r²SCAN predicts that the (010) surface of monoclinic Ba3Pd2Cu2 (C2/m) (10.9 Å film) has a surface energy σ of 0.71 J/m².
GGA-PBEsol predicts that Be substituting for Si in cubic SiC2N4 (Pn-3m) (1 in 8) has a theoretical largest E_g near the Fermi energy of 3.886 eV and a theoretical HOMO-LUMO gap of 0.000 eV.
PBEsol+DMFT gives orthorhombic FeAsO4 (Pmn21) (remark: not the ground state) a largest screened d-shell local moment in the paramagnetic phase of 4.715 Bohr magnetons and a highest instantaneous on-site magnetic moment of the d electrons of 4.742 Bohr magnetons.
LDA predicts that the (010) surface of TlHfS2F (P21/m) (12.7 Å film) (remark: doubtful: it includes the strain energy of another functional's geometry) has a surface energy σ of 0.68 J/m².
HSE06 predicts that rhombohedral CaPtAl2 (R3m) has a density of states N(E) averaged over approximately E_F ± 0.4 eV of 0.325 states/eV per atom.
HSE06 gives the (100) surface of tetragonal BeCdSn2As4 (I-4) (8.7 Å film) an electron affinity of 3.86 eV.
r²SCAN gives BaMgAuGa2 (Imm2) a volume per atom of 23.6 Å^3/atom.
HSEsol predicts that the (110) surface of ZrTa2Nb3 (P4/mmm) (7.0 Å film) has a workfunction of 4.80 eV.